Simulation summary

Within DFT-r2SCAN, YCu2In3 [P6/mmm] is found to have a volume-normalised absorption cross-section of a small spherical particle in water over 400–700 nm of 13 μm²/μm³ and a volume-normalised absorption cross-section of a small spherical particle in water over 700–1350 nm of 3.5 μm²/μm³.